C (carbon) (No. 227), pair made of a Mg substitutional and an O substitutional, charge +2, spin 1, about C3v symmetry, nucleus: C with 4 C at 1.53 to 1.55 Å, 2.33 Å from the atom with the most spin, mean of 6 alike | DD-PBE0 on HSE06 geometries | isotropic ¹³C hyperfine coupling a: 10.5 MHz | axial ¹³C hyperfine coupling b (A∥ = a + 2b): 2.56 MHz | net spin on the atom (in its Voronoi cell): 0.036 electrons